Computed values

Y2O2Se [P63/mmc] by DFT-r2SCAN -> mean Bader basin volume (Y) 13.3 Å³, mean Bader basin volume (O) 14.9 Å³, mean Bader basin volume (Se) 30.5 Å³
AlZrHf [P63/mmc] by DFT-r2SCAN -> states at the Fermi level 0.86 per eV per atom
Li2Pd3Ag4 [C2/m] by DFT-r2SCAN -> mean Bader charge (Li) 0.87 e, mean Bader charge (Pd) -0.40 e, mean Bader charge (Ag) -0.14 e
C17H20O [Cc] by r2SCAN+rVV10 -> mean Bader basin volume (C) 9.5 Å³, mean Bader basin volume (H) 6.9 Å³, mean Bader basin volume (O) 12.9 Å³
Fe10ZrSi2 [Immm] by DFT-r2SCAN -> theoretical band gap 0.00 eV
HfRb2I4Br2 [I4/mmm] by r2SCAN+rVV10 -> distance to the next valence band 0.16 eV
ordered SrIn1.5Ga0.5 [Cm] by DFT-r2SCAN -> interband ε2 (0.5 eV) 30, interband ε2 (0.75 eV) 28, interband ε2 (1 eV) 30, interband ε2 (1.25 eV) 26, interband ε2 (1.5 eV) 26, interband ε2 (2 eV) 32
TcKCsO4 [P21/m] by DFT-HSE06 -> sizes of the largest moments within atomic spheres (Tc) 0.42 μB